Calculated properties

HSE06-D3(BJ) on r²SCAN+rVV10 geometries predicts that a bilayer of SnSSe (S-Sn-Se from the bottom) on ZrS2 midway between AbC AcB and AbC BaC stacking (sites lettered from the bottom, anions in capitals, strained to a common lattice) (remark: not checked against measurements; sensitive to the layer spacing, which this method didn't relax) has an energy relative to AbC AcB stacking of 27.83 meV per unit cell.
rev-vdW-DF2 gives the reaction Rh(C2H4)2(acac)* → Rh(C2H4)2* + acac* on Rh(211) precovered with 4.5 Si per nm² (1.78 nm² cell, acac: acetylacetonate) (remark: this method missed its lab check on clean surfaces' barriers; it binds differently on the clean surface) an energy of the transition state less that on the clean surface, both relative to the gas of -0.09 eV.
ωB97X-D3(BJ) predicts that the exchange reaction RuOF4(g) + GeH4(g) → RuH(O)F3(g) + GeH3F(g) has a Ge-F distance (new bond in the second product) of 1.75 Å, a Ge-F Mayer bond order (new bond in the second product) of 0.92 and a Hirshfeld charge on the Ge in the second product of 0.41 e.
HSE06 gives the SiO2/4H-SiC(1-100) interface with one nearby Si atom replaced by C (0.3 Å from interface 1 in a-SiO2, coordinated by 1 C and 3 O) (remark: one site in one model; includes a wider rearrangement of the stack; involves a charge that breaks a bond of the interface's own; this method missed its lab check) a transition level above valence band of 4H-SiC (0/-2) of 2.90 eV, a transition level below conduction band of 4H-SiC (0/-2) of 0.23 eV, a transition level above valence band of amorphous SiO2 (0/-2) of 5.06 eV and a transition level below conduction band of amorphous SiO2 (0/-2) of 2.41 eV.
r²SCAN+rVV10 predicts that a single phosphorus atom on the (100) face of aluminum has a distance to the nearest Al atom (at the easiest hop's saddle) of 2.29 Å, a height above the clean surface's outermost atom (at the easiest hop's saddle) of 1.68 Å and a magnitude of its Hirshfeld spin moment (at the easiest hop's saddle) of 0.00 μB.
PW6B95-D3(BJ)//ωB97X-D3(BJ) gives the exchange reaction RuOF4(g) + Al(CH3)2Cl(g) → RuOClF3(g) + Al(CH3)2F(g) (remark: not checked against measurements) a reaction enthalpy at 298 K of -66.5 kJ/mol.
PBEsol on HSE06 geometries gives the Mg_Hf–Cu_i center in baddeleyite-type HfO2 (charge 0, spin 1/2, about C1 symmetry, nucleus: Cu with 4 O at 1.90 to 1.95 Å, 1 Mg at 2.46 Å and 1 Hf at 2.65 Å, part of the defect and with the most spin) a net spin on the atom (in its Voronoi cell) of 0.529 electrons.
r²SCAN-D4/SMD//B3LYP-D4 predicts that the aqueous cleavage of the Si-H bond of Si(OH)-H on an edge of a ten-atom cage cut from silicon and capped with H, as on a (100) face (a cluster model of silicon) by acid hydrolysis with H3O⁺ (3 additional explicit water molecules, 1 M etchant, direct pathway without adduct formation) (remark: this method missed its lab check; the change with temperature is unreliable; probably too high, as the hydronium must stay beside the bond) has a log10 of the Eyring rate per bond in s⁻¹ (80 °C, 1 mol/L of etchant) of -4.5 and a log10 of the Eyring rate per bond in s⁻¹ (160 °C, 1 mol/L of etchant) of -3.0.
PBEsol ΔSCF on r²SCAN+rVV10 geometries gives a C atom (bonded to 3 H and N; one of 8 alike) of intact adsorbed Zr(NMe2)4 on (110) surface of molybdenum with a 2×1 superstructure of oxygen in threefold hollows at half-monolayer coverage (adsorption density 0.89 nm⁻²) (remark: not checked against measurements; partly dissociated, with a bond stretched by over 18%) a core-level C 1s binding-energy shift (relative to C bonded to 3 H and N in gaseous Zr(NMe2)4, a mean over 8 such atoms, after adding the adsorbate-free surface's work function) of -0.51 eV.
r²SCAN molecular dynamics gives one impact of a neutral 25 eV Ne atom on F-modified Si(100) (13.5 F nm⁻² added to the bare p(2×2) buckled-dimer reconstruction) (normal impact, aimed 0.1 Å from the top Si atom, perpendicular distances of the path 1.30 Å to F 0.8 Å above the top and 1.50 Å to F 0.6 Å above the top, slab temperature 0 K, depth zero at the host's highest atom, positive into the slab, negative above) (remark: one trajectory, not a mean) a gain in potential energy (at 34.4 fs) of 8.08 eV, a gain in potential energy (at 43.4 fs) of 6.83 eV, a gain in potential energy (at 52.3 fs) of 9.53 eV, a gain in potential energy (at 61.2 fs) of 12.99 eV, a gain in potential energy (at 70.1 fs) of 14.02 eV and a gain in potential energy (at 110.9 fs) of 13.17 eV.
r²SCAN molecular dynamics gives the recoil ejection of In from the surface of rearranged form of amorphous InGaZnO4 with OH (kick along the outward normal to the In atom, which has 6 In-O bonds to the surface and lies 2.19 Å below the highest atom, 1.16 nm² cell at 0 K, one trajectory after a recoil of 10.3 eV, the departing fragment being the kicked atoms with any ligands that hung on them, less any that have broken away) (remark: may be off, as the trajectory didn't conserve energy well; a learned potential made the glass) a greatest force pulling the departing fragment back of 4.07 eV/Å and a rise of the departing fragment at the greatest force of 0.66 Å.
HSE06 gives N on O's site next to N on O's site in θ-Al2O3 (space group C2/m) (charge -1, spin 1/2, on the O site with 3 Al at a mean 1.79 Å and the O site with 3 Al at a mean 1.79 Å, about C2h symmetry) (remark: this charge is never the stable one) a net spin on all the Al atoms of 0.01 electrons, a net spin on all the N atoms of 0.94 electrons and a net spin on all the O atoms of 0.05 electrons.